Calculated properties

asymmetric 31° (-5 -3 4)/(-3 2 1) GB in θ-phase CuAl2
functional: PBEsol + Landauer transport
remark: the same calculation in r2SCAN missed its lab check on pure metals' clean boundaries
resistance-area product: 0.932 fΩ m²
1 − T̄ for electrons incident from the (-5 -3 4) grain (T̄ = mean transmission probability): 48.5 %
1 − T̄ for electrons incident from the (-3 2 1) grain (T̄ = mean transmission probability): 46.9 %
G/A (Landauer): 0.5121 ×10¹⁵ S/m²

Si-rich antiphase boundary on (0 0 1) with displacement vector 1/3[0 0 -1] in C11b MoSi2
functional: LAK + Landauer transport
remark: the same calculation in r2SCAN missed its lab check on pure metals' clean boundaries; sensitive to the cell, as the crystal has few channels
resistance-area product: 2.89 fΩ m²
mean reflection coefficient for electrons: 23.0 %
G/A (Landauer): 0.07949 ×10¹⁵ S/m²

the Σ29 (423)[11-2] symmetric tilt grain boundary in bcc Ta
functional: PBEsol + Landauer transport
remark: the same calculation in r2SCAN missed its lab check
resistance-area product: 0.644 fΩ m²
mean reflection coefficient for electrons: 53.2 %
G/A (Landauer): 0.8266 ×10¹⁵ S/m²

asymmetric 27.8° grain boundary (2 -8 7)/(-10 4 1) (Σ13) in CsCl-type RhAl
functional: PBEsol + Landauer transport
remark: the same calculation in r2SCAN missed its lab check on pure metals' clean boundaries; a lower structure may exist; a form of nearly equal energy has another resistance
resistance-area product: 3.41 fΩ m²
1 − T̄ for electrons incident from the (2 -8 7) grain (T̄ = mean transmission probability): 58.7 %
1 − T̄ for electrons incident from the (-10 4 1) grain (T̄ = mean transmission probability): 61.4 %
G/A (Landauer): 0.1762 ×10¹⁵ S/m²

fcc Ir(111) / Si-terminated fluorite CoSi2(111) junction, bottom-to-top order, 13:7 surface-cell match, maximum strain 0.7%, 5° twist between close-packed rows of successive crystals
functional: LAK + Landauer transport
remark: the same calculation in r2SCAN missed its lab check on sharp joins of pure metals; an idealized interface
resistance-area product: 1.50 fΩ m²
average probability that an electron coming from the lower Ir is reflected: 77.1 %
mean backscattering probability for electrons from the upper CoSi2: 48.8 %
G/A (Landauer): 0.4191 ×10¹⁵ S/m²

Σ19 (331)[1-10] symmetric tilt grain boundary in fcc Ag
functional: r2SCAN + Landauer transport
remark: this method missed its lab check
resistance-area product: 0.236 fΩ m²
mean reflection coefficient for electrons: 17.4 %
G/A (Landauer): 0.7389 ×10¹⁵ S/m²

W2N (fcc metal with ordered N in half of its octahedral holes)(001) / bcc W(110) junction, bottom-to-top order, 3:8 surface-cell match, maximum strain 2.3%, 8° twist between close-packed rows of successive crystals
functional: PBEsol + Landauer transport
remark: the same calculation in r2SCAN missed its lab check on sharp joins of pure metals; an idealized interface; may not be converged; a lower structure may exist
resistance-area product: 2.96 fΩ m²
average interface reflection coefficient for electrons coming from the W2N below: 68.2 %
mean electron reflection probability for incidence from the upper W: 73.6 %
G/A (Landauer): 0.2392 ×10¹⁵ S/m²

asymmetric 48.2° grain boundary (5 -7 1)/(-1 -1 1) (Σ15) in fcc Al
functional: LAK + Landauer transport
remark: the same calculation in r2SCAN missed its lab check
resistance-area product: 0.364 fΩ m²
1 − T̄ for electrons incident from the (5 -7 1) grain (T̄ = mean transmission probability): 32.5 %
1 − T̄ for electrons incident from the (-1 -1 1) grain (T̄ = mean transmission probability): 33.7 %
G/A (Landauer): 0.9085 ×10¹⁵ S/m²